Simulation summary

KAtCl4 (space group I4/mcm) was studied in r2SCAN+rVV10 shifted to the HSE06 gap, where its refractive index at 589 nm (across c) equals 1.96 and its refractive index at 589 nm (along c) equals 2.24.
Mg2Ru2Ge (space group P4/mbm) was studied in DFT-r2SCAN, where its states at the Fermi level equals 0.46 per eV per atom.
Within DFT-r2SCAN, Rh2Pt2Cu (space group C2/m) is found to have a nearest neighbours (Rh–Cu) of 2.65 Å and a nearest neighbours (Pt–Pt) of 2.68 Å.
Within r2SCAN+rVV10, K2Li4BiSb (space group Pmm2) is found to have a quadrupole coupling size (Sb) of 98.2 MHz and a highest NQR line (Sb) of 28.9 MHz.
Within DFT-r2SCAN, BaSrPd2Al4 (space group Amm2) is found to have a width of hyperbolic range of 0.00 eV and a mean interband ε2 from 800 to 2500 nm of 32.
Within DFT-r2SCAN, LaPd2F8 (space group C2/m) is found to have a hole mass (along c) of 6.9 m_e and a hole mass (normal to the bc plane) of 48 m_e.
KAu(SeO4)2 (space group C2/m) was studied in DFT-r2SCAN, where its field gradient Vzz (K) equals 2.16 ×10²¹ V/m², its field gradient's asymmetry (K) equals 0.38, its quadrupole coupling size (K) equals 3.14 MHz, its highest NQR line (K) equals 1.61 MHz, its field gradient Vzz (Se) equals -12.0 ×10²¹ V/m² and its field gradient's asymmetry (Se) equals 0.47.
Within r2SCAN+rVV10, Tl6I5Cl (space group C2/m) is found to have a volume of 40.0 Å³/atom.